Simulation summary

| formula | space group | case | method | remark | result |
|---|---|---|---|---|---|
| gallium arsenide | F4̄3m, no. 216 | periodically ordered alloy containing 1 B_Ga per 8 Ga lattice sites, neutral Ga7BAs8 cell of symmetry F-43m, in shear on (111) along [11-2], other stresses relaxed | DFT (r2SCAN) | - | stored elastic energy under 42% shear deformation 287.0 meV/atom |
| molybdenum disilicide | I4/mmm, no. 139 | C11b structure, in shear on (010) along [100], other stresses relaxed | DFT (r2SCAN) | past the first instability in r2SCAN | stored elastic energy under 17.5% shear deformation 239.2 meV/atom; stored elastic energy under 21% shear deformation 331.5 meV/atom; stored elastic energy under 24.5% shear deformation 431.0 meV/atom; stored elastic energy under 28% shear deformation 535.6 meV/atom; stored elastic energy under 31.5% shear deformation 641.3 meV/atom; stored elastic energy under 35% shear deformation 757.9 meV/atom |
| SiO2 | P3121 | α-quartz structure, in biaxial tension in (11-20), equal strains in the plane, free along its normal | DFT (r2SCAN) | past the first instability in r2SCAN | elastic strain energy per atom under a biaxial strain of 26% 905.8 meV/atom; elastic strain energy per atom under a biaxial strain of 26.5% 940.1 meV/atom |
| ruthenium aluminide | Pm3̄m, no. 221 | in biaxial tension in (111), equal strains in the plane, free along its normal | DFT (r2SCAN) | run without spin, though a magnetic state lies lower at the highest stress; past the first instability in r2SCAN | elastic strain energy per atom under a biaxial strain of 22% 1072.8 meV/atom; elastic strain energy per atom under a biaxial strain of 24% 1210.6 meV/atom |